Calculated properties

## Hf3W3C5 (Cm)
r2SCAN meta-GGA results
near-Fermi-level density of states (DOS, window half-width ≈ 0.4 eV): 0.343 states/eV per atom

## Cd5S2SeTe2 (R3m), (11-20) surface, 6.5 Å film
LAK results
remark: doubtful: it includes the strain energy of another functional's geometry
E_surf: 0.3 J m-2